Task: estimate the transition-state theory on ωB97M-V//r2SCAN+rVV10 result for the reaction O-[C5H13O2Si]* + HfCl4 → O-HfCl3* + [C5H13O2Si]Cl at a full inhibitor layer of trimethoxy(propyl)silane (bound by Si(nPr)(OMe)3 + H* → SiC5H13O2* + CH4O; 2.8 per nm²) on amorphous SiO$_{2}$ surface bearing 4.1 OH groups per nm² (1.45 nm² supercell, gas pressure 10 Pa) (remark: not checked against measurements; one patch of a glass that a learned potential made; the slab has a lower form; with estimated vibrations).
Answer: log10 of the surface reaction rate constant relative to the adsorbed state, k in s⁻¹, T = 250 °C -11.7

Q: What does transition-state theory on optB88-vdW//r2SCAN+rVV10 give for the reaction Mo(NtBu)2(NMe2)2 → Mo(NtBu)2(NMe2)* + NMe2* (Mo(NtBu)2(NMe2)2 = bis(tert-butylimido)bis(dimethylamido)molybdenum) at a full inhibitor layer of pyridine (bound by pyridine → C5H4N* + ½ H2; 4.7 per nm²), less one molecule per cell, on clean W(110) (1.48 nm² supercell, gas pressure 10 Pa) (remark: not checked against measurements; from a constrained structure, not a true saddle; with estimated vibrations)?
A: The log10 of the surface reaction rate constant relative to the adsorbed state, k in s⁻¹, T = 250 °C is -19.5.

Task: estimate the transition-state theory on HSE06-D3(BJ)//r2SCAN+rVV10 result for the reaction [C2H3O2]* + Hf(MeCp)2Me(OMe) → Me* + [C2H3O2]Hf(MeCp)2(OMe) (Hf(MeCp)2Me(OMe) = methoxo(methyl)bis(methylcyclopentadienyl)hafnium) at a full inhibitor layer of acetic acid (bound by AcOH + NH2* → C2H3O2* + NH3; 4.3 per nm²), less one molecule per cell, on amorphous Si3N4 with 4.3 NH2 and 4.3 NH per nm² (1.16 nm² cell, gas at 10 Pa) (remark: not checked against measurements; an unconfirmed saddle; its edge-sharing tetrahedra may be unusually reactive; one patch of a glass that a learned potential made; the slab has a lower form; with estimated vibrations).
Answer: log10 of the surface reaction rate constant relative to the adsorbed state, k in s⁻¹, T = 250 °C -12.8

Task: estimate the transition-state theory on HSE06-D3(BJ)//r2SCAN+rVV10 result for the reaction O-H* + Ru(tmm)(CO)3 → O-Ru(CO)3(tmm·H)* (Ru(tmm)(CO)3 = tricarbonyl(trimethylenemethane)ruthenium) at a full inhibitor layer of butylphosphonic acid (bound by BuPO3H2 + OH* → PC4H10O3* + H2O; 3.3 per nm²) on amorphous HfO$_{2}$ surface bearing 6.7 OH groups per nm² (1.19 nm² supercell, gas pressure 10 Pa) (remark: not checked against measurements; a higher saddle may lie on the way; from a constrained structure, not a true saddle; one patch of a glass that a learned potential made; with estimated vibrations).
Answer: log10 of the surface reaction rate constant relative to the adsorbed state, k in s⁻¹, T = 250 °C -15.2

Q: What does transition-state theory on rev-vdW-DF2//r2SCAN+rVV10 give for the reaction [C5H7O2]* + WCl5 → Cl* + [C5H7O2]WCl4* at a full inhibitor layer of acetylacetone (enol) (bound by Hacac + OH* → C5H7O2* + H2O; 3.6 per nm²), less one molecule per cell, on amorphous Al$_{2}$O$_{3}$ surface bearing 7.2 OH groups per nm² (1.11 nm² supercell, gas pressure 10 Pa) (remark: not checked against measurements; a surface atom is drawn up, over an unknown barrier; from a constrained structure, not a true saddle; one patch of a glass that a learned potential made; the slab has a lower form; with estimated vibrations)?
A: The log10 of the surface reaction rate constant relative to the adsorbed state, k in s⁻¹, T = 400 °C is 10.1.

Task: estimate the transition-state theory on optB88-vdW//r2SCAN+rVV10 result for the reaction [C6H5N]H* + HfCl4 → [C6H5N]HfCl3* + HCl at a full inhibitor layer of aniline (bound by aniline → C6H6N* + ½ H2; 4.5 per nm²), less one molecule per cell, on TiN (100), bare (1.78 nm² supercell, gas pressure 10 Pa) (remark: not checked against measurements; from a constrained structure, not a true saddle; the products lie above the transition state; with estimated vibrations).
Answer: log10 of the surface reaction rate constant relative to the adsorbed state, k in s⁻¹, T = 250 °C 0.9

Q: What does transition-state theory on rev-vdW-DF2//r2SCAN+rVV10 give for the reaction Hf(NMe2)4 → C8H23HfN4* + H* (by C-H scission; Hf(NMe2)4 = tetrakis(dimethylamido)hafnium) at a full inhibitor layer of butylamine (bound by BuNH2 → C4H10N* + ½ H2; 6.1 per nm²), less one molecule per cell, on clean Cu(111) (1.48 nm² supercell, gas pressure 10 Pa) (remark: not checked against measurements; with estimated vibrations)?
A: The log10 of the surface reaction rate constant relative to the adsorbed state, k in s⁻¹, T = 250 °C is -17.0.

Q: What does transition-state theory on optB88-vdW//r2SCAN+rVV10 give for the reaction Ru(tmm)(CO)3 → C7H5O3Ru* + H* (by C-H scission; Ru(tmm)(CO)3 = tricarbonyl(trimethylenemethane)ruthenium) at a full inhibitor layer of methanesulfonic acid (bound by MeSO3H → CH3SO3* + ½ H2; 5.7 per nm²) on bare Ru(0001) (1.57 nm² cell, gas at 10 Pa) (remark: not checked against measurements; a higher saddle may lie on the way; an inhibitor lifts off the surface, over an unknown barrier; includes a rearrangement of the surface; the inhibitors move aside, over an unknown barrier; with estimated vibrations)?
A: The log10 of the surface reaction rate constant relative to the adsorbed state, k in s⁻¹, T = 250 °C is -12.0.

Q: What does transition-state theory on rev-vdW-DF2//r2SCAN+rVV10 give for the reaction O-H* + HfCpCl3 → O-HfCl3* + CpH (HfCpCl3 = trichloro(cyclopentadienyl)hafnium) on amorphous Ta$_{2}$O$_{5}$ surface bearing 4.7 OH groups per nm² (1.27 nm² supercell, gas pressure 10 Pa) (remark: this method missed its lab check on sticking probabilities; includes a surface proton's move; one patch of a glass that a learned potential made; other bonds change too; the slab has a lower form; with estimated vibrations)?
A: The log10 of the surface reaction rate constant relative to the adsorbed state, k in s⁻¹, T = 250 °C is 0.4.

Task: estimate the transition-state theory on optB88-vdW//r2SCAN+rVV10 result for the reaction MoCl5 → MoCl5* (between the inhibitors) at a full inhibitor layer of pivalic acid (bound by tBuCOOH → C5H9O* + O* + ½ H2; 2.6 per nm²) on clean Mo(110) (1.54 nm² supercell, gas pressure 10 Pa) (remark: not checked against measurements; from a constrained structure, not a true saddle; the adsorbed precursor is ionized, so this holds only at about one per cell; the top may be a constrained point on the way into the layer; with estimated vibrations).
Answer: log10 of the surface reaction rate constant relative to the adsorbed state, k in s⁻¹, T = 400 °C 9.0